First-principles data

formula; symmetry; system; functional; remark; result; observed
Ga6TeSe2S3; -; ultrathin sheet, +1.6% uniaxial strain along the shortest lattice vector, other dimensions fixed; DFT (r2SCAN); doubtful; hole mass (harmonic mean over directions) 2.442 m_e; -
monoclinic MgTiO3; C2/m; ε_biax = +3% in the (001) plane; DFT (r2SCAN); -; "hole mass (harmonic mean over directions) 2.943 m_e; energy relative to the unstrained cell 14.42 meV/atom; mean in-plane stress, positive in tension 6.754 GPa"; -
monoclinic MgZn3Se4; Cm; -; PBE+D3; -; hole mass (harmonic mean over directions) 0.320 m_e; -
cubic K4SnTe4; P-43m; -; DFT-PBE; doubtful; hole mass (harmonic mean over directions) 3.759 m_e; -
trigonal WMoSSe3; P3m1; +2% [11-20] uniaxial strain, lateral dimensions fixed; GFN1-xTB (tight binding); -; "hole mass (harmonic mean over directions) 0.683 m_e; energy relative to the unstrained cell 3.537 meV/atom; uniaxial stress, positive in tension 2.939 GPa"; -
Y2WO6; Cmce; on the lattice of Bi2WO6; DFT (r2SCAN); doubtful; hole mass (harmonic mean over directions) 1.768 m_e; -
anatase TiO2; I41/amd; -; DFT-PBE; -; hole mass (harmonic mean over directions) 1.486 m_e; hole mass = 0.8 m_e (anatase)
thortveitite-type Cd2V2O7; -; ε_biax = -2.4% in the (001) plane; DFT-PBEsol; doubtful; hole mass (harmonic mean over directions) 2.062 m_e; -